formula, symmetry, method, remark, result
HfFeBC, No. 129, LDA+SOC, not the ground state, magnetic moment per atom 0.28 μB per atom
YInCu2Te4, No. 10, HSE06, -, onset energy of strong light absorption (abs. coeff. 10/μm) 1.748 eV; reflectance R at λ = 589 nm 36.65 %; refractive index at 589 nm 3.897; imaginary refractive index (589 nm) 0.790; refractive index at 193 nm 1.668; imaginary refractive index (193 nm) 2.207